First-principles data

## NiAs-type TiAs (P63/mmc)
r²SCAN results
cell volume per atom: 18 A^3/atom

## Sr2TiFeO6 (Fm-3m, cubic)
r²SCAN results
crystal density: 5.364 g/cm³
mean distance to the closest neighbouring atom: 2.089 angstrom
a: 7.743 angstrom
average Ti-site bond length (6 nearest neighbors): 1.948 angstrom

## SnSi4C5 (R3m)
SCAN results
electron effective mass m*: 0.30 mₑ

## Ge5SnN8 (Pm, monoclinic), (100) biaxial strain, ε = -1%
PET-OMat-S (machine-learned potential) results
strain energy per atom: 2.320 meV per atom
mean biaxial stress (tension positive): -2.796 GPa

## rock-salt GaN (Fm-3m, cubic)
PBEsol results
compression modulus: 232 GPa
lab value: bulk modulus 208 GPa (NaCl type, bulk material, high-pressure phase, high-pressure X-ray diffraction)

## In3GaAl2P6 (P3m1, trigonal)
PET-OMat-S+D3(BJ) (machine-learned potential) results
E_f: -0.3 eV atom⁻¹

## InVC2 (R3m)
B3LYP results
calculated VBM–CBM gap: 1.7 eV

## Mg2ZnO3 (P-3m1, trigonal), (0001) biaxial strain, ε = +1%
PET-OMat-S (machine-learned potential) results
cell volume per atom: 10 A^3/atom

## BaAlSn (P-6m2, hexagonal), same cell size and shape as BaAlGe
r²SCAN results
calculated VBM–CBM gap: 0.0 eV

## Sn4S5Se3 (P3m1, trigonal)
GLLB-SC results
electron effective mass m*: 0.35 mₑ

## Ti2SiGe (Pmmm, orthorhombic), +3% biaxial strain parallel to (001), zero out-of-plane strain
PBE results
mean distance to the closest neighbouring atom: 2.716 angstrom
minimum first-shell distance around Ti: 2.716 angstrom
maximum first-shell bond length around titanium: 2.958 angstrom

## Mg2CdZnTe4 (Pm, monoclinic)
MACE-MPA-0 (machine-learned potential) results
Hill shear modulus: 13.99 GPa
VRH Young's modulus: 37.20 GPa